Calculated properties

With r2SCAN+rVV10, we obtain for K$_2$NiO$_3$ [Immm, No. 71] an enthalpy of formation of -1.20 eV/atom.

With DFT (PBE), we obtain for NdOs$_4$B$_4$ [P4$_2$/n, No. 86] an enthalpy of formation of -0.37 eV/atom.

Calculations on L12 MnNi3 [Pm-3m] with DFT (PBE) yield an enthalpy of formation of -0.10 eV/atom.

Calculations on manganese trichloride [R$\bar{3}$, No. 148] with hybrid DFT (HSE06) yield an enthalpy of formation of -1.07 eV/atom.

With DFT (PBEsol), we obtain for ScPtCu [Cmcm] an enthalpy of formation of -0.80 eV/atom.

With DFT (r2SCAN), we obtain for CoGa$_4$ [Im$\bar{3}$m, No. 229] an enthalpy of formation of -0.08 eV/atom.

With DFT (PBE), we obtain for Pr$_2$BeSi$_2$B$_3$ [Cmmm, No. 65] an enthalpy of formation of -0.57 eV/atom.

With DFT (r2SCAN), we obtain for rock-salt cesium hydride an enthalpy of formation of -0.26 eV/atom. Measurements on it find a formation enthalpy of -54.2 kJ/mol (rock-salt, 298 K).

With DFT (PBEsol), we obtain for Ta$_4$Ru$_3$B$_3$ [P6$_3$mc, No. 186] an enthalpy of formation of -0.39 eV/atom.

With DFT (r2SCAN), we obtain for Ca$_2$Y$_3$Si$_3$ [P6$_3$/mcm, No. 193] an enthalpy of formation of -0.68 eV/atom.

Calculations on Ta$_2$Os [I4/mmm, No. 139] with DFT (r2SCAN) yield an enthalpy of formation of -0.35 eV/atom.

With DFT (r2SCAN), we obtain for CaTmNiGe$_3$ [P6/mmm, No. 191] an enthalpy of formation of -0.71 eV/atom.

Calculations on VN2 [I4/mcm] with DFT (r2SCAN) yield an enthalpy of formation of -0.48 eV/atom.

With DFT (r2SCAN), we obtain for BeAs2 [I41/amd] an enthalpy of formation of -0.22 eV/atom.

With DFT (PBE), we obtain for Ta$_4$Rh$_5$Si$_3$ [Pm, No. 6] (spin-unpolarized) an enthalpy of formation of -0.66 eV/atom.

Calculations on SmReB2 [Pnma, No. 62] with DFT (r2SCAN) yield an enthalpy of formation of -0.48 eV/atom.

With r2SCAN+U, we obtain for NaFeIr$_2$O$_8$ [C2/c, No. 15] an enthalpy of formation of -1.12 eV/atom.

With r2SCAN+rVV10, we obtain for Tl$_2$InAlSe$_4$ [I$\bar{4}$2m, No. 121] an enthalpy of formation of -0.77 eV/atom.

Calculations on BaF2 [I4/mmm] with DFT (PBE) yield an enthalpy of formation of -3.63 eV/atom. In the lab, BaF2 (Fm-3m) shows a formation enthalpy of -1200 kJ/mol (298 K).

Calculations on lead metatantalate [P$\bar{3}$1m, No. 162] with DFT (r2SCAN) yield an enthalpy of formation of -2.74 eV/atom.

With DFT (r2SCAN), we obtain for ThPb [P4/mmm, No. 123] an enthalpy of formation of -0.39 eV/atom.

With DFT (r2SCAN), we obtain for calcium hexafluoroplatinate [R$\bar{3}$, No. 148] an enthalpy of formation of -2.59 eV/atom.

With DFT (PBE), we obtain for silver indium diselenide [R$\bar{3}$m, No. 166] an enthalpy of formation of -0.32 eV/atom. In the lab, AgInSe2 (I-42d) shows a formation enthalpy of -241.8 kJ/mol.

With DFT (r2SCAN), we obtain for KNaCu$_4$Te$_4$ [P6$_3$/mmc, No. 194] an enthalpy of formation of -0.43 eV/atom.

Calculations on Cs$_2$PbO$_3$ [Cmc2$_1$, No. 36] with DFT (PBE) yield an enthalpy of formation of -1.18 eV/atom.

With DFT (PBE), we obtain for TmPt$_2$In [Fm$\bar{3}$m, No. 225] an enthalpy of formation of -0.93 eV/atom.

With r2SCAN+D4, we obtain for AgBiSCl2 [Cmcm] an enthalpy of formation of -0.80 eV/atom.

With DFT (r2SCAN), we obtain for CeCdF$_6$ [P2$_1$/m, No. 11] an enthalpy of formation of -3.43 eV/atom.

Calculations on Zn2Si2BN5 [C2] with DFT (r2SCAN) yield an enthalpy of formation of -0.90 eV/atom.

With DFT (PBE), we obtain for CdB$_2$S$_6$ [P2$_1$/c, No. 14] an enthalpy of formation of -0.27 eV/atom.

With DFT (r2SCAN), we obtain for PdPtSi [I$\bar{4}$m2, No. 119] an enthalpy of formation of -0.72 eV/atom.

Calculations on bismuth orthosilicate [P$\bar{4}$3m, No. 215] (spin-unpolarized) with DFT (r2SCAN) yield an enthalpy of formation of -1.88 eV/atom.